With HSEsol, we obtain for Ca on Ga's site next to Fe on Ga's site in wurtzite GaN (P63mc) (in its lowest form at each charge) (remark: not checked against measurements) a relaxation volume of the defect with charge +1, electron chemical potential at the VBM of 10.7 Å3, an Ω_rel for q = +1 with EF at the conduction-band minimum of 16.6 Å3, a dE_f/dε_∥ ((001) biaxial strain, tension positive, charge state +1, EF = E_VBM) of -295 meV/%, a strain derivative of the defect formation energy for uniaxial stress along [100] (tensile strain positive), charge state +1, EF at the VBM, minimum over defect orientations of -108 meV/% and a strain coefficient of the formation energy (tension positive) for uniaxial loading along [100] with free lateral relaxation, most positive over orientations, charge +1, Fermi level at EV of -95 meV/%.

With HSEsol, we obtain for a vacancy of Ge next to a vacancy of Ge in diamond-cubic Ge (Fd-3m) (in its lowest form at each charge) (remark: the spin is unsure) a relaxation volume of the defect with charge -3, electron chemical potential at the VBM of -30.7 Å3, an Ω_rel for q = -3 with EF at the conduction-band minimum of -54.2 Å3, a biaxial strain coefficient of the defect formation energy ((001) plane, tensile positive), lowest value over all orientations, charge state -3, Fermi energy at the valence-band edge of 170 meV/%, an upper bound over defect orientations of the formation energy change per unit tensile biaxial strain in the (001) plane, charge -3, Fermi level at VBM of 227 meV/%, a strain derivative of the defect formation energy for uniaxial stress along [110] (tensile strain positive), charge state -3, EF at the VBM, minimum over defect orientations of 61 meV/% and a strain coefficient of the formation energy (tension positive) for uniaxial loading along [110] with free lateral relaxation, most positive over orientations, charge -3, Fermi level at EV of 160 meV/%.

Calculations on Br_{i} in θ-Al2O3 (in the lowest-energy configuration along its migration path) with DFT-PBEsol (remark: not checked against measurements) yield a relaxation volume of the defect with charge +1, electron chemical potential at the VBM of 18.5 Å3 and an Ω_rel for q = +1 with EF at the conduction-band minimum of 25.7 Å3.

Calculations on the N_{O}-Ge_{Ga} associate in β-Ga2O3 (most stable configuration of each charge state) with hybrid DFT (HSE06) (remark: the pair may not be bound; not checked against measurements) yield a relaxation volume of the defect with charge +2, electron chemical potential at the VBM of 1.6 Å3, an Ω_rel for q = +2 with EF at the conduction-band minimum of 16.5 Å3, a dE_f/dε_∥ ((001) biaxial strain, tension positive, charge state +2, EF = E_VBM) of -153 meV/% and a dE^f/dε under [100] uniaxial tension, charge state +2, EF = EV of -86 meV/%.

With DD-r2SCAN, we obtain for a complex of vanadium on the Si site and F on the C site in 4H-SiC (P6_3mc) (most stable configuration of each charge state) (remark: not checked against measurements) a relaxation volume of the defect with charge -1, electron chemical potential at the VBM of 10.1 Å3, an Ω_rel for q = -1 with EF at the conduction-band minimum of 9.6 Å3, a dE_f/dε_∥ ((001) biaxial strain, tension positive, charge state -1, EF = E_VBM) of 0 meV/%, a strain derivative of the defect formation energy for uniaxial stress along [100] (tensile strain positive), charge state -1, EF at the VBM, minimum over defect orientations of -39 meV/% and a strain coefficient of the formation energy (tension positive) for uniaxial loading along [100] with free lateral relaxation, most positive over orientations, charge -1, Fermi level at EV of 19 meV/%.

With DFT (r2SCAN), we obtain for the H_{i}-Al_{Si} associate in zircon-type HfSiO4 (most stable configuration of each charge state) (remark: the pair may not be bound; not checked against measurements) a relaxation volume of the defect with charge -2, electron chemical potential at the VBM of 9.0 Å3, an Ω_rel for q = -2 with EF at the conduction-band minimum of 1.1 Å3, a dE_f/dε_∥ ((001) biaxial strain, tension positive, charge state -2, EF = E_VBM) of -33 meV/%, a strain derivative of the defect formation energy for uniaxial stress along [100] (tensile strain positive), charge state -2, EF at the VBM, minimum over defect orientations of -27 meV/% and a strain coefficient of the formation energy (tension positive) for uniaxial loading along [100] with free lateral relaxation, most positive over orientations, charge -2, Fermi level at EV of -4 meV/%.

With DD-r2SCAN, we obtain for Ga on Zr's site next to N on O's site in monoclinic ZrO2 (P21/c) (in its lowest form at each charge) (remark: not checked against measurements) a relaxation volume of the defect with charge +4, electron chemical potential at the VBM of 4.7 Å3, an Ω_rel for q = +4 with EF at the conduction-band minimum of 5.9 Å3, a dE_f/dε_∥ ((001) biaxial strain, tension positive, charge state +4, EF = E_VBM) of -57 meV/% and a dE^f/dε under [100] uniaxial tension, charge state +4, EF = EV of 78 meV/%.